Q: What does r2SCAN give for a two-dimensional (2D) nanosheet of CdTeMoO6?
A: The VBM depth below vacuum is 8.33 eV.

Q: What does PBE+D3(BJ) give for a two-dimensional (2D) nanosheet of SnGeSeTe (remark: doubtful)?
A: The VBM depth below vacuum is 4.29 eV.

Q: What does PBEsol give for a two-dimensional (2D) nanosheet of WMoSe4?
A: The VBM depth below vacuum is 5.04 eV.

Q: What does HSEsol give for a two-dimensional (2D) nanosheet of Y2Sb4Te9?
A: The VBM depth below vacuum is 5.51 eV.

Task: estimate the rSCAN result for a two-dimensional (2D) nanosheet of Sn3S2Te3Se (remark: doubtful).
Answer: VBM depth below vacuum 5.79 eV

Task: estimate the PBEsol result for a two-dimensional (2D) nanosheet of SrBrI (remark: doubtful).
Answer: VBM depth below vacuum 6.70 eV

Q: What does r2SCAN+D3(BJ) give for a sheet of Ga2SeS (remark: doubtful)?
A: The VBM depth below vacuum is 6.35 eV.

Q: What does PBEsol give for a two-dimensional (2D) nanosheet of CdBr2 (constrained to the CdCl2 lattice)?
A: The VBM depth below vacuum is 6.88 eV.

Q: What does r2SCAN give for a two-dimensional (2D) nanosheet of Pb4SSeTe2 (remark: doubtful)?
A: The VBM depth below vacuum is 4.60 eV.

Q: What does PBE give for a two-dimensional (2D) nanosheet of P (biaxial in-plane strain ε = -0.8%)?
A: The VBM depth below vacuum is 5.02 eV.

Task: estimate the r2SCAN+rVV10 result for a two-dimensional (2D) nanosheet of MgTiO3.
Answer: VBM depth below vacuum 5.40 eV

Task: estimate the PBE result for a two-dimensional (2D) nanosheet of PtS2 (biaxial in-plane strain ε = +1.2%).
Answer: VBM depth below vacuum 6.33 eV

Task: estimate the HSE06@PBE result for a two-dimensional (2D) nanosheet of TlGaS2 (biaxial in-plane strain ε = +1%) (remark: doubtful).
Answer: VBM depth below vacuum 7.18 eV

Q: What does rev-vdW-DF2 give for a two-dimensional (2D) nanosheet of AsSbSe3 (remark: doubtful)?
A: The VBM depth below vacuum is 5.52 eV.

Task: estimate the PBEsol result for a sheet of SnS2 (+3% biaxial strain in its plane).
Answer: VBM depth below vacuum 6.97 eV

Q: What does PBEsol give for a two-dimensional (2D) nanosheet of GaSe?
A: The VBM depth below vacuum is 5.88 eV.

Task: estimate the HSE06@PBE result for a sheet of Tl2ClI (+3% biaxial strain in its plane) (remark: doubtful).
Answer: VBM depth below vacuum 5.80 eV

Q: What does LDA give for a two-dimensional (2D) nanosheet of Cd2SeS?
A: The VBM depth below vacuum is 5.22 eV.

Task: estimate the PBE+D4 result for a two-dimensional (2D) nanosheet of As.
Answer: VBM depth below vacuum 4.09 eV

Task: estimate the PBEsol result for a two-dimensional (2D) nanosheet of MoSSe (remark: doubtful).
Answer: VBM depth below vacuum 5.32 eV

Q: What does PBE give for a two-dimensional (2D) nanosheet of ZrSnS2Se2 (biaxial in-plane strain ε = +3%)?
A: The VBM depth below vacuum is 6.08 eV.

Task: estimate the PBEsol result for a two-dimensional (2D) nanosheet of SnPtS4.
Answer: VBM depth below vacuum 6.07 eV

Q: What does PBE give for a two-dimensional (2D) nanosheet of SnTe (+1.5% in-plane uniaxial strain perpendicular to the shortest lattice vector) (remark: doubtful: the k-points may have missed a band edge, or a crossing of bands)?
A: The VBM depth below vacuum is 4.11 eV.

Task: estimate the LAK result for a two-dimensional (2D) nanosheet of SnBiSbTe4.
Answer: VBM depth below vacuum 5.13 eV